DFT results

formula & space group & method & result \\
\hline
barite-type BeF$_4$Sr & - & DD-r²SCANH with spin-orbit coupling & theoretical band gap 13.59 eV \\
AgS$_2$Sc & #164 & r²SCAN+rVV10 & static permittivity 22.7 \\